{"formula": "WSi2N4", "sg": "P21/m", "xc": "r²SCAN", "total magnetic moment per atom [μB/atom]": 0.00}